## Nb<sub>5</sub>Mo<sub>3</sub> (space group P4/mmm), under 3 GPa pressure
HSE06 results
electronic DOS in a window of about ±0.2 eV centered on the Fermi energy: 0.692 states/eV per atom

## AlPtNiZn (space group I-4m2)
r2SCAN results
electronic DOS in a window of about ±0.2 eV centered on the Fermi energy: 0.300 states/eV per atom
mean Fermi speed: 7.910 10⁵ m/s
direction-averaged Drude plasma frequency: 6.828 eV
Drude ħω_p (ab-plane component): 5.611 eV
intraband plasma frequency ω<sub>p</sub> (E ∥ c): 8.769 eV
orientationally averaged ρλ figure of merit: 10.52 10⁻¹⁶ Ω m²

## Mg<sub>4</sub>ZnAl (space group I422)
PBEsol results
electronic DOS in a window of about ±0.2 eV centered on the Fermi energy: 0.395 states/eV per atom
direction-averaged Drude plasma frequency: 6.732 eV
Drude ħω_p (ab-plane component): 6.488 eV
intraband plasma frequency ω<sub>p</sub> (E ∥ c): 7.195 eV
orientationally averaged ρλ figure of merit: 11.03 10⁻¹⁶ Ω m²
ab-plane ρ × λ: 11.66 10⁻¹⁶ Ω m²

## Sc2IrAg (space group Fm-3m)
r2SCAN results
electronic DOS in a window of about ±0.2 eV centered on the Fermi energy: 0.546 states/eV per atom
mean Fermi speed: 5.111 10⁵ m/s
Voigt–Reuss–Hill shear modulus: 41.61 GPa
VRH Young's modulus: 112.9 GPa
single-crystal elastic constant C11: 172.1 GPa
single-crystal elastic constant C12: 111.6 GPa

## MnRh (space group Pm-3m), +0.8% biaxial strain in the (110) plane
PBEsol results
electronic DOS in a window of about ±0.2 eV centered on the Fermi energy: 0.773 states/eV per atom
mean Fermi speed: 4.054 10⁵ m/s
spin polarization ratio near the Fermi energy: 77.43 %
maximum local spin moment: 3.445 Bohr magnetons
elastic strain energy: 2.098 meV atom⁻¹
mean in-plane normal stress in the tension-positive convention: 3.016 GPa
experiment: unstrained MnRh (tetragonal CuAu (L1_0) type, P4/mmm): ordered moment = 2.3 μB (for Mn, 77 K, neutron diffraction)

## ordered Ga<sub>1.5</sub>Al<sub>0.5</sub>NAs (space group Pmm2)
r2SCAN results
electronic DOS in a window of about ±0.2 eV centered on the Fermi energy: 0.094 states/eV per atom

## CdAg<sub>2</sub>VS<sub>4</sub> (space group I-4)
PBEsol+SOC results
electronic DOS in a window of about ±0.2 eV centered on the Fermi energy: 0.366 states/eV per atom
maximum local spin moment: 1.009 Bohr magnetons
maximum absolute local orbital moment: 0.022 Bohr magnetons

## HfTaTi2N4 (space group I4/mmm)
WC results
electronic DOS in a window of about ±0.2 eV centered on the Fermi energy: 0.422 states/eV per atom

## NbW<sub>3</sub> (space group Immm)
mBEEF results
electronic DOS in a window of about ±0.2 eV centered on the Fermi energy: 0.377 states/eV per atom
mean Fermi speed: 8.167 10⁵ m/s

## W<sub>2</sub>VSi<sub>2</sub>Ge (space group Cmmm), fixed Ti<sub>2</sub>VSi<sub>2</sub>Ge cell
r2SCAN results
electronic DOS in a window of about ±0.2 eV centered on the Fermi energy: 0.619 states/eV per atom
direction-averaged Drude plasma frequency: 6.614 eV
orientationally averaged ρλ figure of merit: 7.434 10⁻¹⁶ Ω m²

## LaYMn<sub>2</sub>Ru<sub>2</sub>P<sub>4</sub> (space group C222)
HSE03 results
electronic DOS in a window of about ±0.2 eV centered on the Fermi energy: 0.361 states/eV per atom

## WHfO4 (space group Imm2), on the lattice of WTiO4
SCAN+rVV10 results
electronic DOS in a window of about ±0.2 eV centered on the Fermi energy: 0.240 states/eV per atom

## SrCu2In2 (space group I4/mmm)
r2SCAN results
electronic DOS in a window of about ±0.2 eV centered on the Fermi energy: 0.467 states/eV per atom
direction-averaged Drude plasma frequency: 6.144 eV
Drude ħω_p (ab-plane component): 6.569 eV
intraband plasma frequency ω<sub>p</sub> (E ∥ c): 5.190 eV
orientationally averaged ρλ figure of merit: 11.27 10⁻¹⁶ Ω m²
ab-plane ρ × λ: 9.799 10⁻¹⁶ Ω m²

## HfNb<sub>2</sub>Mo (space group P4/mmm), shear strain of +1.5% between the [001] and [100] directions
rMS-RPBEl results
electronic DOS in a window of about ±0.2 eV centered on the Fermi energy: 1.203 states/eV per atom
mean Fermi speed: 4.236 10⁵ m/s
elastic strain energy: 0.435 meV atom⁻¹
shear component of the stress tensor: 0.527 GPa

## Sr<sub>2</sub>CuSi (space group Amm2)
PBEsol+SOC results
electronic DOS in a window of about ±0.2 eV centered on the Fermi energy: 0.584 states/eV per atom
mean Fermi speed: 3.505 10⁵ m/s

## CrGe (space group P213), +0.5% biaxial strain in the (001) plane
PBEsol results
electronic DOS in a window of about ±0.2 eV centered on the Fermi energy: 0.970 states/eV per atom
spin polarization ratio near the Fermi energy: 30.08 %
maximum local spin moment: 0.768 Bohr magnetons
elastic strain energy: 0.688 meV atom⁻¹
mean in-plane normal stress in the tension-positive convention: 1.674 GPa

## TiPd<sub>7</sub> (space group Fm-3m), +3% biaxial (001) strain at constant perpendicular cell length
PBEsol results
electronic DOS in a window of about ±0.2 eV centered on the Fermi energy: 1.155 states/eV per atom
elastic strain energy: 32.11 meV atom⁻¹
mean in-plane normal stress in the tension-positive convention: 10.90 GPa

## W<sub>4</sub>RhAl<sub>5</sub> (space group P4/m), fixed Ru<sub>4</sub>RhAl<sub>5</sub> cell
PBEsol results
electronic DOS in a window of about ±0.2 eV centered on the Fermi energy: 0.573 states/eV per atom

## NbNiGe (space group P6<sub>3</sub>mc)
WC results
electronic DOS in a window of about ±0.2 eV centered on the Fermi energy: 0.613 states/eV per atom

## Si<sub>2</sub>CGe (space group Pmm2), uniaxially strained by -2.25% along [010]
GFN1-xTB (tight binding) results
electronic DOS in a window of about ±0.2 eV centered on the Fermi energy: 0.093 states/eV per atom
elastic strain energy: 3.408 meV atom⁻¹
uniaxial stress (tension positive): -3.039 GPa

## Ta<sub>5</sub>Nb (space group P4/mmm)
HSE06 results
electronic DOS in a window of about ±0.2 eV centered on the Fermi energy: 1.185 states/eV per atom

## Pt<sub>5</sub>AlP (space group P4/mmm)
N12-SX results
electronic DOS in a window of about ±0.2 eV centered on the Fermi energy: 0.102 states/eV per atom

## LuCoC2 (space group Amm2), +0.75% shear strain between [001] and [010]
HSE06 results
electronic DOS in a window of about ±0.2 eV centered on the Fermi energy: 0.172 states/eV per atom
elastic strain energy: 0.309 meV atom⁻¹
shear component of the stress tensor: 1.170 GPa

## ordered MgGe<sub>0.5</sub>Si<sub>0.5</sub> (space group Amm2)
HSE06 results
electronic DOS in a window of about ±0.2 eV centered on the Fermi energy: 0.287 states/eV per atom